LiC5H3O2N4·2H2O [P1] by r2SCAN+rVV10 → mean Bader basin volume (Li) 3.1 Å³, mean Bader basin volume (C) 6.8 Å³, mean Bader basin volume (O) 17.9 Å³, mean Bader basin volume (N) 14.9 Å³, mean Bader basin volume (H) 2.6 Å³